Within DFT (LDA), Ta3NbO10 (Pm) is found to have a D_calc of 5.676 g/cm^3, an average nearest-neighbor distance of 1.847 Å, an a of 5.622 Å, a unit-cell parameter b of 3.521 Å, a unit-cell parameter c of 11.76 Å and an angle β between the conventional lattice vectors a and c of 90.03 deg. Ga3O6Sc (R3, #146) was studied in DFT (PBE), where its D_calc equals 5.496 g/cm^3, its average nearest-neighbor distance equals 1.967 Å, its a equals 5.142 Å, its unit-cell parameter c equals 13.86 Å, its mean Sc–neighbor distance (6 nearest neighbors) equals 2.129 Å and its mean Ga–neighbor distance (6 nearest neighbors) equals 2.041 Å. Within DFT (r2SCAN), CdMg3Te6Zn2 (P31m, #157) is found to have a D_calc of 4.645 g/cm^3, an average nearest-neighbor distance of 2.714 Å, an a of 7.778 Å, a unit-cell parameter c of 7.381 Å, a mean Zn–neighbor distance (4 nearest neighbors) of 2.673 Å and a mean Cd–neighbor distance (4 nearest neighbors) of 2.862 Å. CoFe2Pd (Pmma, #51) was studied in DFT (PBEsol), where its D_calc equals 9.486 g/cm^3, its average nearest-neighbor distance equals 2.434 Å, its a equals 5.622 Å, its unit-cell parameter b equals 2.742 Å, its unit-cell parameter c equals 12.58 Å and its mean Pd–neighbor distance (12 nearest neighbors) equals 2.673 Å. Within DFT (PBE), AsGa5InP2Sb3 (Cm, #8) is found to have a D_calc of 5.010 g/cm^3, an average nearest-neighbor distance of 2.512 Å, an a of 14.00 Å, a unit-cell parameter b of 4.228 Å, a unit-cell parameter c of 11.94 Å and an angle β between the conventional lattice vectors a and c of 115.1 deg. ordered ZrBr3.5Cl0.5 (P1, #1) was studied in PBE+D3(BJ), where its D_calc equals 4.048 g/cm^3, its average nearest-neighbor distance equals 2.537 Å, its a equals 6.464 Å, its unit-cell parameter b equals 6.625 Å, its unit-cell parameter c equals 7.820 Å and its avg. NN distance (Cl) equals 2.510 Å. Al4Ga2InO12Sc (P1, #1) was studied in DFT (PBEsol), where its D_calc equals 4.601 g/cm^3, its average nearest-neighbor distance equals 1.823 Å, its a equals 6.139 Å, its unit-cell parameter b equals 6.385 Å, its unit-cell parameter c equals 6.585 Å and its mean In–neighbor distance (6 nearest neighbors) equals 2.149 Å. Fe4AlGeO8 (F-43m) was studied in DFT (PBEsol), where its D_calc equals 5.240 g/cm^3, its average nearest-neighbor distance equals 1.862 Å, its a equals 8.299 Å, its mean Al–neighbor distance (4 nearest neighbors) equals 1.780 Å and its mean Ge–neighbor distance (4 nearest neighbors) equals 1.791 Å. Within DFT (PBE), LaLuAl2O6 (I-42m) is found to have a D_calc of 7.221 g/cm^3, an average nearest-neighbor distance of 2.007 Å, an a of 5.305 Å, a unit-cell parameter c of 7.581 Å, a mean La–neighbor distance (12 nearest neighbors) of 2.679 Å and a mean Lu–neighbor distance (12 nearest neighbors) of 2.667 Å. As measured, LiH (Fm-3m) has a density of 0.77 g/cm³ (rock-salt). lithium hydride (Fm-3m, #225) was studied in DFT (r2SCAN), where its D_calc equals 0.832 g/cm^3. Ca3N4SrZn2 (Amm2, #38) was studied in DFT (PBEsol), where its D_calc equals 3.969 g/cm^3, its average nearest-neighbor distance equals 2.056 Å, its a equals 5.132 Å, its unit-cell parameter b equals 5.141 Å, its unit-cell parameter c equals 12.52 Å and its mean Ca–neighbor distance (5 nearest neighbors) equals 2.538 Å. PbS3SeSn3 (P4/mmm, #123) was studied in DFT (r2SCAN), where its D_calc equals 5.944 g/cm^3, its average nearest-neighbor distance equals 2.952 Å, its a equals 5.904 Å, its unit-cell parameter c equals 5.918 Å, its mean Se–neighbor distance (6 nearest neighbors) equals 2.954 Å and its mean S–neighbor distance (6 nearest neighbors) equals 2.954 Å. Within DFT (PBEsol), Al3GaO8Pb2 (P1, #1) is found to have a D_calc of 5.707 g/cm^3, an average nearest-neighbor distance of 1.845 Å, an a of 5.134 Å, a unit-cell parameter b of 5.288 Å, a unit-cell parameter c of 8.492 Å and a mean Ga–neighbor distance (4 nearest neighbors) of 1.841 Å. In the lab, O4SbTa (stibiotantalite, Pna21) shows a density of 7.5 g/cm³. Within DFT (PBEsol), O4SbTa (Pc, #7) is found to have a D_calc of 7.729 g/cm^3, an average nearest-neighbor distance of 1.982 Å, an a of 5.235 Å, a unit-cell parameter b of 5.561 Å and an angle β between the conventional lattice vectors a and c of 98.01 deg. YScCu2 (P4/mmm) was studied in DFT (PBEsol), where its D_calc equals 5.914 g/cm^3, its average nearest-neighbor distance equals 2.876 Å, its mean Y–neighbor distance (8 nearest neighbors) equals 2.876 Å and its mean Sc–neighbor distance (8 nearest neighbors) equals 2.876 Å. BaCaO12Pb2Ti4 (Amm2, #38) was studied in DFT (PBE), where its D_calc equals 5.873 g/cm^3, its average nearest-neighbor distance equals 1.991 Å, its a equals 7.675 Å, its unit-cell parameter b equals 7.661 Å, its unit-cell parameter c equals 9.380 Å and its mean Ba–neighbor distance (8 nearest neighbors) equals 2.767 Å.